Compound, Theory, Remark, "Thermal conductivity (Allen-Feldman, 100 K) [W/mK]", "Thermal conductivity (Allen-Feldman, 150 K) [W/mK]", "Thermal conductivity (Allen-Feldman, 200 K) [W/mK]", "Thermal conductivity (Allen-Feldman, 250 K) [W/mK]", "Thermal conductivity (Allen-Feldman, 400 K) [W/mK]", "Thermal conductivity (Allen-Feldman, 500 K) [W/mK]"
"non-crystalline TiO₂-PbO-Nb₂O₅ (41.9 mol% PbO and 4.7 mol% Nb₂O₅, balance TiO₂)", r2SCAN+rVV10, a learned potential made the glass; this method failed its lab check; its conductivities tend to be low, 0.324, 0.453, 0.545, 0.611, 0.718, 0.751